First-principles data

F-43m InAs(110) on I-42d AgInSe2(110) was studied in r²SCAN+rVV10, where its W_sep equals 1.12 J/m2, its smallest cross-interface atomic separation equals 2.53 Å and its dipole-induced potential shift at the interface equals -0.352 eV.

a RuSn/a-ZrO₂ gate stack was studied in r2SCAN (remark: a learned potential made the glass; this method failed a lab check: effective work function on HfO₂), where its effective work function of the metal on the dielectric equals 4.38 eV.

SnSb₂Te₄ (0001) on CaF₂ (110), coincidence cell 3 was studied in r²SCAN+rVV10 with HSE06 band edges, where its barrier height for holes going from SnSb₂Te₄ to CaF₂ equals 4.07 eV and its barrier height for electrons going from CaF₂ to SnSb₂Te₄ equals -5.20 eV.

Within r²SCAN+rVV10, Pmmn Cu3Ge(100) on R-3c LaAlO3(0001) (remark: this method failed a lab check: work of separation) is found to have a W_sep of 0.800 J/m2.